Calculated properties

According to r2SCAN meta-GGA, BiIn4 in P-3m1 has a D(E) averaged from about 0.2 eV below to about 0.2 eV above EF of 0.417 states/eV per atom.
At the r2SCAN meta-GGA level, LaHf2Al4 in I4/mmm (on the lattice of LaNb2Al4) shows a D(E) averaged from about 0.2 eV below to about 0.2 eV above EF of 0.840 states/eV per atom.
According to r2SCAN meta-GGA, Pt2RhTa3 in P4/mmm has a D(E) averaged from about 0.2 eV below to about 0.2 eV above EF of 0.601 states/eV per atom, a direction-averaged Drude plasma frequency of 6.196 eV, a Drude plasma frequency for light polarized in the basal plane of 6.654 eV, a direction-averaged ρλ of 8.461 10⁻¹⁶ Ω m², a ρλ perpendicular to the c-axis of 7.273 10⁻¹⁶ Ω m² and a c-axis resistivity–mean free path product of 12.57 10⁻¹⁶ Ω m².
At the TM level, BiAg3Te4 in I-42m shows a D(E) averaged from about 0.2 eV below to about 0.2 eV above EF of 0.566 states/eV per atom.
According to vdW-DF2, AgAu4Hf in C2/m has a D(E) averaged from about 0.2 eV below to about 0.2 eV above EF of 0.576 states/eV per atom.
According to HSE12s, Ru3Ga in Fm-3m (on the lattice of Fe3Ga) has a D(E) averaged from about 0.2 eV below to about 0.2 eV above EF of 0.993 states/eV per atom and an average Fermi velocity of 2.169 10⁵ m/s.
At the r2SCAN meta-GGA level, ZnZr3C in Pm-3m shows a D(E) averaged from about 0.2 eV below to about 0.2 eV above EF of 0.465 states/eV per atom, a direction-averaged Drude plasma frequency of 3.870 eV and a direction-averaged ρλ of 15.83 10⁻¹⁶ Ω m².
According to HISS, yttrium monotelluride in P4/nmm has a D(E) averaged from about 0.2 eV below to about 0.2 eV above EF of 0.423 states/eV per atom and an average Fermi velocity of 6.326 10⁵ m/s.
According to WC, Ni3Nb2Mg in P4/mmm (on the lattice of MgNb2Ir3) has a D(E) averaged from about 0.2 eV below to about 0.2 eV above EF of 1.111 states/eV per atom.
At the HSE06 hybrid DFT level, AlNb2Mo3 in Cmmm shows a D(E) averaged from about 0.2 eV below to about 0.2 eV above EF of 0.574 states/eV per atom.
At the r2SCAN+rVV10 level, WVS2Te2 in P3m1 shows a D(E) averaged from about 0.2 eV below to about 0.2 eV above EF of 0.170 states/eV per atom, a spin polarization around the Fermi energy of 19.20 % and a maximum spin magnetic moment on a single atom of 1.021 μB.
At the DFT (PBEsol) level, Cu5Pd in Cmmm shows a D(E) averaged from about 0.2 eV below to about 0.2 eV above EF of 0.318 states/eV per atom.